Simulation summary

Crystal, Case, Functional, Remark, Result
low-density a-InGaZnO4 (4.75 g/cm³) with interstitial H, "EF = E_CBM, μ = ½E(H2)", HSE06 (relaxed in HSE06), "a learned potential made the glass; the activation energy is too high, to judge by measurements", "σ(E_f,min + Em,LR) over samples, q = +1 0.10 eV"
interstitial H in amorphous Ga-Zn oxide (Ga:Zn = 1:5), "Fermi level at the conduction band minimum, against ½H2", r2SCAN, "a learned potential made the glass; the activation energy is too high, to judge by measurements", "σ(E_f,min + Em,LR) over samples, q = +1 0.07 eV"
interstitial H in amorphous In-Zn oxide (In:Zn = 1:3), "Fermi level at the conduction band minimum, against ½H2", HSE06 (relaxed in HSE06), "a learned potential made the glass; the activation energy is too high, to judge by measurements", "σ(E_f,min + Em,LR) over samples, q = +1 0.11 eV"
H interstitial in 3:2:1 (In:Ga:Zn) amorphous In-Ga-Zn oxide, "EF = E_CBM, μ = ½E(H2)", DD-PBE0, "a learned potential made the glass; the activation energy is too high, to judge by measurements", "σ(E_f,min + Em,LR) over samples, q = +1 0.10 eV"
hydrogen interstitial (H_i) in amorphous In-Ga oxide with In:Ga = 1:2, "EF = E_CBM, μ = ½E(H2)", HSE06, "a learned potential made the glass; the activation energy is too high, to judge by measurements", "σ(E_f,min + Em,LR) over samples, q = +1 0.10 eV"
hydrogen interstitial (H_i) in amorphous Ga-Zn oxide with Ga:Zn = 5:1, "EF = E_CBM, μ = ½E(H2)", HISS, "a learned potential made the glass; the activation energy is too high, to judge by measurements", "σ(E_f,min + Em,LR) over samples, q = +1 0.14 eV"
oxygen vacancy in amorphous indium–gallium–zinc oxide (In:Ga:Zn atomic ratio 2:3:1), "EF = E_CBM, μ = ½E(O2)", HSE06 (relaxed in HSE06), a learned potential made the glass; not checked against measurements, "σ(E_f,min + Em,LR) over samples, q = +2 0.14 eV"
an O vacancy in amorphous In-Zn oxide (In:Zn = 1:2), "Fermi level at the conduction band minimum, against ½O2", HSE06, a learned potential made the glass; not checked against measurements, "σ(E_f,min + Em,LR) over samples, q = +2 0.32 eV"
H interstitial in 4:1:1 (In:Ga:Zn) amorphous In-Ga-Zn oxide, "EF = E_CBM, μ = ½E(H2)", DD-PBE0, "a learned potential made the glass; the activation energy is too high, to judge by measurements", "σ(E_f,min + Em,LR) over samples, q = +1 0.07 eV"
hydrogen interstitial (H_i) in amorphous In-Ga oxide with In:Ga = 2:1, "EF = E_CBM, μ = ½E(H2)", r2SCAN, "a learned potential made the glass; the activation energy is too high, to judge by measurements", "σ(E_f,min + Em,LR) over samples, q = +1 0.07 eV"
H interstitial in 1:2:1 (In:Ga:Zn) amorphous In-Ga-Zn oxide, "EF = E_CBM, μ = ½E(H2)", HSE06, "a learned potential made the glass; the activation energy is too high, to judge by measurements", "σ(E_f,min + Em,LR) over samples, q = +1 0.12 eV"
hydrogen interstitial (H_i) in amorphous In-Zn oxide with In:Zn = 1:5, "EF = E_CBM, μ = ½E(H2)", r2SCAN, "a learned potential made the glass; the activation energy is too high, to judge by measurements", "σ(E_f,min + Em,LR) over samples, q = +1 0.08 eV"
H interstitial in 10:1:1 (In:Ga:Zn) amorphous In-Ga-Zn oxide, "EF = E_CBM, μ = ½E(H2)", DD-PBE0, "a learned potential made the glass; the activation energy is too high, to judge by measurements", "σ(E_f,min + Em,LR) over samples, q = +1 0.08 eV"